Simulation summary

According to r²SCAN, P on O's site in cubic SrTiO3 (space group Pm-3m) has a r_min(P–O), charge state q = +7 of 1.53 Å and a Δr(P) from the lattice site, q = +7 of 1.07 Å.

At the HSE06 level, a P(O) center in zircon (ZrSiO4) shows a r_min(P–O), charge state q = +7 of 1.50 Å, a Δr(P) from the lattice site, q = +7 of 1.66 Å, a r_min(P–O), charge state q = +5 of 1.54 Å, a Δr(P) from the lattice site, q = +5 of 1.54 Å, a r_min(P–O), charge state q = +3 of 1.65 Å and a Δr(P) from the lattice site, q = +3 of 1.27 Å.